{"compound": "orthorhombic TiVCo2Si2", "space_group": "No. 31", "method": "DFT-r2SCAN", "remark": "doubtful: it includes the strain energy of another functional's geometry", "formation energy per atom [eV per atom]": -0.65}
{"compound": "monoclinic Al2TaNbO8", "space_group": "No. 3", "method": "MACE-MPA-0 (machine-learned potential)", "formation energy per atom [eV per atom]": -3.00}
{"compound": "rhombohedral K2TaNbO6", "space_group": "No. 160", "method": "DFT-r2SCAN", "remark": "doubtful: it includes the strain energy of another functional's geometry", "formation energy per atom [eV per atom]": -2.85}
{"compound": "monoclinic Ni2PAsS2", "space_group": "No. 4", "method": "SevenNet-l3i5 (machine-learned potential)", "formation energy per atom [eV per atom]": -0.36}
{"compound": "Li4H8O4Br3Cl", "space_group": "Pm", "method": "DFT (LDA)", "remark": "doubtful: it includes the strain energy of another functional's geometry", "formation energy per atom [eV per atom]": -1.54}
{"compound": "trigonal HfTi2N3", "space_group": "No. 164", "method": "DFT (LDA)", "remark": "doubtful: it includes the strain energy of another functional's geometry", "formation energy per atom [eV per atom]": -2.16}
{"compound": "rhombohedral IrPt", "space_group": "No. 166", "method": "PET-MAD-S 1.6 (machine-learned potential)", "formation energy per atom [eV per atom]": 0.08}
{"compound": "tetragonal Zn5S4Te", "space_group": "No. 119", "method": "DFT (LDA)", "formation energy per atom [eV per atom]": -0.75}
{"compound": "4H-CdI2", "lab value": "CdI2 (phase not stated): formation enthalpy -48.4 kcal/mol, or -0.6996 eV/atom (298 K)", "method": "r2SCAN+rVV10", "remark": "doubtful: it includes the strain energy of another functional's geometry", "formation energy per atom [eV per atom]": -0.96}
{"compound": "monoclinic GaAl5As5P", "space_group": "No. 8", "method": "DFT-PBE", "formation energy per atom [eV per atom]": -0.21}
{"compound": "monoclinic SnSSe", "space_group": "No. 8", "method": "PET-MAD-S 1.6+D3(BJ) (machine-learned potential)", "formation energy per atom [eV per atom]": -0.51}
{"compound": "rhombohedral Ti2Te2P", "space_group": "No. 166", "system": "two-dimensional (2D) nanosheet, 1-layer", "method": "PBE+D3(BJ)", "formation energy per atom [eV per atom]": -0.87}
{"compound": "SnPbSi3Ge5", "space_group": "Cm", "method": "DFT-r2SCAN", "formation energy per atom [eV per atom]": 0.11}
{"compound": "hexagonal Li3Sb", "space_group": "No. 194", "method": "DFT-PBE", "formation energy per atom [eV per atom]": -0.64}
{"compound": "triclinic SiGeS4O12", "space_group": "No. 2", "method": "DFT-PBE", "formation energy per atom [eV per atom]": -1.38}
{"compound": "monoclinic Ta2PdS6", "space_group": "No. 12", "method": "PET-MAD-S 1.6 (machine-learned potential)", "remark": "doubtful: it includes the strain energy of another functional's geometry", "formation energy per atom [eV per atom]": -1.00}